vdW-DF3-opt1 gives RbCdP (P63/mmc, hexagonal) a formation energy of -0.37 eV/atom.
r2SCAN+D3(BJ) predicts that HfSnTiSe6 (Cm) has a density of 5.993 g/cm³, a mean distance to the nearest neighbour of 2.605 Å, a lattice constant a of 16.61 Å, a lattice constant b of 3.714 Å, a lattice constant c of 7.609 Å and a β of the conventional cell of 104.8 °.
HSE03 gives Hf2Sb (Fmmm, orthorhombic) a density of states within about 0.4 eV of the Fermi level of 0.534 states/eV per atom.
SevenNet-l3i5 (machine-learned potential) predicts that Zr2O (P42/mnm, tetragonal) has a volume of 16.2 Å³/atom.
HSE06 hybrid DFT predicts that HfMoS3Te (P3m1, trigonal) (on the lattice of TiMoS3Te) has a density of states within about 0.2 eV of the Fermi level of 0.210 states/eV per atom.
r2SCAN meta-GGA predicts that ordered Mg0.5Hg0.5S (Cm, monoclinic) has a lowest optical phonon at the zone centre (negative if imaginary) of 58.25 cm⁻¹, a mean lattice thermal conductivity at 300 K of 3.103 W/(m K) and a mean lattice thermal conductivity at 300 K with a single isotope of each element of 3.122 W/(m K).
DFT (PBEsol) predicts that Ag4AuSn (C2, monoclinic) (-2.4% uniaxial strain along [001]) has a lowest optical phonon at the zone centre (negative if imaginary) of 64.97 cm⁻¹.
N12-SX gives MgTiCuZn (F-43m) a density of states within about 0.2 eV of the Fermi level of 0.399 states/eV per atom and a mean Fermi velocity of 5.719 10⁵ m/s.
DFT (PBEsol) predicts that Rb2LaBiTe4 (P2/m) has a computed smallest direct gap of 1.543 eV.
DFT (PBEsol) predicts that HgZn5S4Se2 (P3m1) has an elastic constant C13 of 44.31 GPa, an elastic constant C33 of 130.8 GPa, an elastic constant C44 of 24.35 GPa, a Poisson's ratio (Hill average) of 0.322, a longitudinal speed of sound in a polycrystal of 4.488 km/s and a transverse speed of sound in a polycrystal of 2.299 km/s.
evGW0@PBEsol gives Sc2InN3 (I4/mmm, tetragonal) (+2.25% biaxial strain in the (001) plane) a computed band gap of 1.78 eV.
DFT (PBEsol) gives SrO2 (Immm, orthorhombic) a mean electronic relative permittivity of 3.216 and a long-wavelength refractive index (mean over directions) of 1.793.
r2SCAN meta-GGA gives Cd3HgZn2Se6 (P3m1, trigonal) a mean electron effective mass of 0.08 m_e.
HSE06 hybrid DFT gives ordered Sr0.5Ca0.5Sb2 (P-1, triclinic) (-0.5% biaxial strain in the (001) plane) a volume of 30.6 Å³/atom.
r2SCAN meta-GGA predicts that ordered YTe0.5Se0.5 (R3m, rhombohedral) (-0.75% uniaxial strain along [11-20]) has a volume of 26.5 Å³/atom.
WC gives fluorite-type NiSi2 a density of states within about 0.2 eV of the Fermi level of 0.297 states/eV per atom and a mean Fermi velocity of 6.587 10⁵ m/s.
N12 predicts that B5N2P2Sb (R3m) (remark: doubtful: it relaxed to a cell whose proportions differ from the given one's by over 8%) has a density of states within about 0.2 eV of the Fermi level of 0.090 states/eV per atom.
PET-MAD-S 1.6 (machine-learned potential) gives ordered MgS0.2Te0.8 (I-4, tetragonal) a lowest optical phonon at the zone centre (negative if imaginary) of 65.04 cm⁻¹.
MN15 gives YMoN3 (Ama2) (+0.75% biaxial strain in the (010) plane) a computed smallest direct gap of 4.002 eV.
WC gives BaPdSnSi2 (I4mm) a formation energy of -0.55 eV/atom.
r2SCAN meta-GGA gives ordered Al0.5Ga0.5SiO3 (P31m, trigonal) a volume of 11.4 Å³/atom.
r2SCAN meta-GGA gives Cu2ZnGeTe4 (I-4) (+1% biaxial strain in the (110) plane) a volume of 27.5 Å³/atom.
DFT (PBEsol) predicts that Na2InAsIBr5 (P1, triclinic) has a transverse speed of sound in a polycrystal of 1.259 km/s and an elastic Debye temperature of 132.7 K.
DFT (PBEsol) gives B3 MgSe a volume of 26.2 Å³/atom.
HSE06 hybrid DFT gives La2Ge2Se (R-3m, rhombohedral) (at 8 GPa) a lowest optical phonon at the zone centre (negative if imaginary) of 109.7 cm⁻¹.
DFT (PBEsol) predicts that K2Li2TiSe4 (C222, orthorhombic) has a volume of 26.2 Å³/atom.
vdW-DF3-opt1 predicts that CsMg4PAs2 (P4/mmm, tetragonal) has a computed smallest direct gap of 1.271 eV.
r2SCAN meta-GGA predicts that Hf2V3Co (R-3m, rhombohedral) (+2% uniaxial strain along [11-20]) has a mean transverse strain of -0.630 %.
PBEsol+DMFT gives K2TlVSe4 (I-42m, tetragonal) (at 0.5 GPa) a largest lasting moment of a d shell in the paramagnet of 0.036 μB and a largest instantaneous moment of a d shell of 1.745 μB.
WC gives Ti2WCu (P4/mmm, tetragonal) a volume of 14.9 Å³/atom.
HSE06+D3 gives Cu2TeBr6 (R-3) (+1.2% uniaxial strain along [1-100]) (remark: doubtful: the cell may not be fully relaxed) a lattice constant a of 6.908 Å, a density of 4.483 g/cm³ and a mean transverse strain of -0.349 %.
HSE06 hybrid DFT predicts that SrPbFeTaO6 (F-43m, cubic) (remark: not the ground state; without LO-TO splitting) has a highest zone-center phonon frequency of 864 cm-1.